DFT results

DFT-r2SCAN predicts that Ba3InGa4 in C2/m has a ⟨V_Bader⟩(Ba) of 30.6 Å³, a ⟨V_Bader⟩(In) of 45.8 Å³ and a ⟨V_Bader⟩(Ga) of 28.2 Å³.
DFT-HSE06 gives hexagonal Sr3WN3 in P63/m a computed band gap with SOC of 0.00 eV.
DFT-r2SCAN gives Sc4SnC2Te in P-6m2 an EFG tensor eigenvalue Vzz for Sn of -37.0 ×10²¹ V/m², a quadrupole asymmetry parameter for tin of 0.00, an EFG tensor eigenvalue Vzz for C of 0.39 ×10²¹ V/m², a quadrupole asymmetry parameter for carbon of 0.00, an EFG tensor eigenvalue Vzz for Te of 1.23 ×10²¹ V/m² and a quadrupole asymmetry parameter for tellurium of 0.00.
r²SCAN+rVV10 gives orthorhombic RbAgS4 in P212121 a ⟨q_Bader⟩(Rb) of 0.84 e, a ⟨q_Bader⟩(Ag) of 0.38 e and a ⟨q_Bader⟩(S) of -0.30 e.